First-principles data

With r2SCAN, we obtain for Au5Sn4Sb in R-3m a heat of formation of -0.08 eV atom⁻¹.
With r2SCAN, we obtain for Al3Sr3N5 in P-1 a heat of formation of -1.30 eV atom⁻¹.
With r2SCANh, we obtain for TaLiO2 in P63/mmc a heat of formation of -2.60 eV atom⁻¹.
With r2SCAN, we obtain for Rh5Sc4Ca in P4/mmm a heat of formation of -0.94 eV atom⁻¹.
With HSE06, we obtain for Cd2SeS in I-42d a heat of formation of -0.76 eV atom⁻¹.
With r2SCAN, we obtain for Hg2Mg in I4/mmm a heat of formation of -0.13 eV atom⁻¹. In experiments on it, the formation enthalpy is -60.5 kJ/mol (298 K, Knudsen effusion mass spectrometry).
Calculations on κ-FeW4Hf9 with r2SCAN yield a heat of formation of -0.05 eV atom⁻¹.
With PBE0, we obtain for TmSmO3 in Pnma a heat of formation of -3.66 eV atom⁻¹.
Calculations on Tl3PO4 in P63 with r2SCAN+rVV10 yield a heat of formation of -1.70 eV atom⁻¹.
Calculations on Sb2TeSe2 in R-3m with HSE06+D3 yield a heat of formation of -0.19 eV atom⁻¹.
With r2SCAN, we obtain for Sc8CN3 in R-3m a heat of formation of -1.22 eV atom⁻¹.
Calculations on TaTi3C4 in Pm-3m with r2SCAN yield a heat of formation of -0.96 eV atom⁻¹.